DFT results

1. InSb/AlSb heterojunction, coherently strained to (001)-oriented InAs0.375Sb0.625: HSE06+SOC conduction band offset ΔE_c (positive if lower in InSb) 0.607 eV, valence band offset ΔE_v (positive if lower in AlSb) 0.429 eV, computed bandgap of InSb 0.113 eV, computed bandgap of AlSb 1.15 eV
2. Pt(111) (Fm-3m) on Cu(110) (Fm-3m), fit 4: r2SCAN+rVV10 separation work 4.10 J/m², minimum atom–atom distance between film and substrate 2.46 Å, work function difference (Pt minus Cu) 1.19 eV
3. MgSc2S4(110) (Fd-3m) on InP(110) (F-43m): r2SCAN+rVV10 separation work 0.676 J/m², minimum atom–atom distance between film and substrate 2.53 Å, interface dipole Δ 0.0411 eV
4. Ir(001) on Ti-terminated PbTiO3(100): r2SCAN+rVV10 interfacial spacing d 1.71 Å
5. Pb3Mo/a-Al2O3 stack: r2SCAN with HSE06 band edges (remark: a learned potential made the glass; doubtful) barrier height Φ_Bp 4.31 eV
6. P4132 Nb3Al2C(100) on Pbca HfO2(001), fit 2: r2SCAN+rVV10 (remark: this method failed a lab check: work of separation) separation work 2.21 J/m²
7. PtIn2(110) (Fm-3m) on top of Cu2SiS3(010) (Cc): r2SCAN+rVV10 with HSE06 band edges (remark: this method failed a lab check: a barrier's change between two metals on one substrate) barrier height Φ_Bn 1.44 eV, barrier height Φ_Bp 1.07 eV
8. 2D heterostructure AlOCl/GaSe: HSE06 with r2SCAN's spin-orbit shift computed bandgap of GaSe 2.98 eV, computed bandgap of AlOCl 7.51 eV
9. In4Se3(010) (Pnnm)/AlInAs2(100) (P-4m2) [zincblende (110)] interface: r2SCAN+rVV10 with HSE06 band edges valence band offset ΔE_v (positive if lower in AlInAs2) 0.203 eV, conduction band offset ΔE_c (positive if lower in AlInAs2) -0.572 eV
10. Ag(111) on Sr-terminated SrZrO3(010): r2SCAN+rVV10 with HSE06 band edges barrier height Φ_Bn 2.62 eV
11. TaS2(0001) (P63/mmc) on ScF3(110) (Pm-3m), fit 3: r2SCAN+rVV10 (remark: this method failed a lab check: work of separation) separation work 0.141 J/m²
12. TaAs2(20-1) (C2/m) on Ba2ZrS4(001) (I4/mmm): r2SCAN+rVV10 minimum atom–atom distance between film and substrate 2.64 Å, interface dipole Δ 1.57 eV
13. PtSb(10-11) (P63/mmc) on BP(100) (F-43m): r2SCAN+rVV10 minimum atom–atom distance between film and substrate 1.99 Å, interface dipole Δ 0.244 eV
14. MgTiO3(01-12) (R-3) on TaON(100) (P21/c): r2SCAN+rVV10 separation work 2.73 J/m², minimum atom–atom distance between film and substrate 1.87 Å, interface dipole Δ -1.97 eV
15. Ag3Sn(100) (Pmmn) on MgRh2O4(111) (Fd-3m): r2SCAN+rVV10 (remark: this method failed a lab check: work of separation) separation work 2.08 J/m²
16. Pd3Be/a-SiO2 stack: r²SCAN (remark: a learned potential made the glass) effective workfunction Φ_eff 4.59 eV, vacuum work function of the separated metal slab 4.69 eV, W_sep (unrelaxed) 0.399 J/m²